PET-OMat-S (machine-learned potential) gives the (110) surface of NbN (space group I41md) (7.2 Å film) a surface energy of 2.6 J/m².
r²SCAN gives hexagonal C<sub>2</sub>NbTa (space group P-6m2) a density of states within about 0.4 eV of the Fermi level of 0.377 states/eV per atom.